## rhombohedral MgCdHg2Se4 (R3m), R3m ordering, 40% unlike pairs
DFT (r2SCAN) results
volume per atom: 28.6 Å3/atom

## trigonal Ti4W5 (P-3m1)
EAM (force field) results
volume per atom: 16.6 Å3/atom